Crystal  Space group  System  expt.  Theory  Remark  Result
LiZnCrF6  P-31c  -  -  PBE+U  -  E_f -2.94 eV per atom
Ba2SrTi3O9  P4mm  +1.6% biaxial strain in the (001) plane, other dimensions held  -  LDA  -  mean nearest-neighbour (NN) spacing 2.101 Å; minimum first-shell distance around O 1.851 Å; largest O–ligand distance in the first coordination shell 2.074 Å
tetragonal AgPt2Zn  #123  -  -  PET-OMat-S (machine-learned potential)  -  wavenumber of the lowest-lying optical phonon at the Brillouin zone centre (negative if imaginary) 67.78 1/cm
trigonal CMoN2Ti2  #156  -  -  PET-OMAD-S (machine-learned potential)  -  K0 269 GPa
rhombohedral As2NaSn2  #166  -  -  BLYP  -  density of electronic states g(E) within roughly 0.2 eV on either side of the Fermi level 0.367 states/eV per atom
orthorhombic Be4CdSTe4  #44  -  -  GGA-PBEsol  -  E_f -0.33 eV per atom
orthorhombic GeSiTaTi  #47  -  -  rev-vdW-DF2  doubtful: it includes the strain energy of another functional's geometry  E_f -0.32 eV per atom
monoclinic GePdPt  #6  -  -  GGA-PBE  -  minimum first-shell distance around Pt 2.482 Å; largest Pt–ligand distance in the first coordination shell 2.987 Å
tetragonal Cl6CsRbS  #129  -  -  GGA-PBEsol  -  energy difference ΔE with respect to the F-43m ordered configuration -1.993 meV per atom
zinc-blende CdTe  F-43m  -  band gap = 1.49 eV (zincblende, 298 K, direct)  GW (G0W0@PBE)  -  computed minimum direct band gap 1.447 eV
trigonal In2N4ScY  #156  -  -  GW (G0W0@PBEsol)  -  computed Eg 1.29 eV
monoclinic S3Se4TeW4  #8  [010] axis strained by +1.6%, remaining dimensions unchanged  -  rev-vdW-DF2  doubtful  effective mass of electrons 0.46 m_e
hexagonal close-packed osmium  -  [11-20] axis strained by +2%, remaining dimensions unchanged  -  GGA-PBEsol  -  wavenumber of the lowest-lying optical phonon at the Brillouin zone centre (negative if imaginary) 162.9 1/cm
L12 Al3Lu  -  +2% equibiaxial strain in (001)  -  GGA-PBEsol  -  wavenumber of the lowest-lying optical phonon at the Brillouin zone centre (negative if imaginary) 168.7 1/cm
tetragonal MnNi6Pt  #123  -  -  MACE-MPA-0 (machine-learned potential)  -  isotropic shear modulus μ (Hill approximation) 92.11 GPa; Hill Young's modulus EH 238.9 GPa; c11 279.1 GPa; c12 159.8 GPa; c13 155.7 GPa; c33 264.2 GPa
Ca3AsI3  Pm-3m  -  -  GGA-PBEsol  -  c44 14.25 GPa; ν (Hill average) 0.244; longitudinal sound velocity vl (polycrystalline) 3.833 km/s; transverse wave speed cT in a polycrystalline solid 2.231 km/s; θD from the mean sound velocity 229.3 K
rhombohedral Ge2MgO6Zn  #146  +2% equibiaxial strain in (0001), other strain components zero  -  mBJ  -  computed minimum direct band gap 4.597 eV
orthorhombic Fe3NaSi2  #74  -  -  GGA-PBE  -  a-axis length 7.008 Å; unit cell dimension b 9.009 Å; unit cell dimension c 5.347 Å
tetragonal NbO6SnSr2  #123  -  -  SevenNet-l3i5 (machine-learned potential)  -  volume 13.9 A^3/atom
rhombohedral FeMn2Te3  #155  -0.75% equibiaxial strain in (0001)  -  GGA-PBEsol  -  computed Eg 0.00 eV
ferroelectric lithium niobate  -  [0001] axis strained by +2.4%, remaining dimensions unchanged  -  PET-MAD-S 1.6+D3(BJ) (machine-learned potential)  -  total energy per atom referenced to zero strain 4.314 meV per atom; uniaxial stress σ (positive in tension) 5.397 GPa
trigonal lanthanum yttrium oxide  #156  +2.4% equibiaxial strain in (0001), other strain components zero  -  GGA-PBE  without LO-TO splitting  ω_max(Γ) 471 1/cm
rhombohedral Al2O6SrZr  #155  at 16 gigapascals  -  GGA-PBEsol  -  computed Eg 3.65 eV
hexagonal CoRh  #187  -  -  MACE-MPA-0 (machine-learned potential)  -  E_f 0.06 eV per atom
MoS2Te2W  -  nanosheet, under an in-plane biaxial strain of +4.8%  -  GGA-PBEsol  -  orientationally averaged effective hole mass (harmonic average) 3.106 m_e; total energy per atom referenced to zero strain 53.40 meV per atom; mean normal membrane stress (tension positive) 5.291 N/m
PdNi9Al2  P4/mmm  -3% biaxial strain in the (001) plane, other dimensions held  -  GGA-PBE  doubtful  magnetic moment 0.21 μB per atom
antifluorite sodium oxide  -  +1.5% [001]/[110] shear strain  -  HSE06@PBE  -  computed minimum direct band gap 3.496 eV
Ga3Al2N5  I-4m2  +2% uniaxial strain along [100]  -  GGA-PBE  -  unit cell dimension c 22.14 Å; density ρ 4.839 g/cm^3; mean nearest-neighbour (NN) spacing 1.942 Å; minimum first-shell distance around Al 1.912 Å; largest Al–ligand distance in the first coordination shell 1.931 Å; mean transverse strain ε_trans -0.510 %
orthorhombic BaCa2Sn2Sr  #31  -  -  PET-OMAD-S (machine-learned potential)  -  isotropic shear modulus μ (Hill approximation) 17.66 GPa; Hill Young's modulus EH 43.81 GPa; ν (Hill average) 0.240; longitudinal sound velocity vl (polycrystalline) 3.475 km/s; transverse wave speed cT in a polycrystalline solid 2.032 km/s; θD from the mean sound velocity 204.9 K
rhombohedral antimony tribromide  #148  -  -  PBE+D3  -  computed Eg 2.26 eV
titanium nitride  -  -  -  r²SCAN+rVV10  -  density of electronic states g(E) within roughly 0.2 eV on either side of the Fermi level 0.404 states/eV per atom; average vF 7.378 10⁵ m/s
monoclinic GeO6Si2  #5  +1% uniaxial deformation along [001]  -  GGA-PBE  -  volume 13.7 A^3/atom